Computed values

Within DFT (PBEsol), the (11-20) surface of Li4AuCuSb2 (space group R3m) (6.8 Å film) is found to have a mean nearest-neighbour distance of 2.602 Å, a distance between the top and bottom atomic planes of the slab of 5.115 Å and a closest atom–atom distance of 2.442 Å.